DFT results

[r²SCAN+rVV10] clean amorphous Al₂O₃, surface Al atom (bonded to 3 O, and to C of the adsorbate; level with the adsorbate-free surface's top heavy atom) beside intact adsorbed InMe3, coverage = 0.90/nm2 (remark: one small patch, and a learned potential made the glass; partly dissociated, with a bond stretched by over 18%; at best metastable, as a reacted form is lower): shortest Al–O bond length = 1.70 Å, maximum Al–O bond length = 1.81 Å, d(Al–C_ads) = 2.02 Å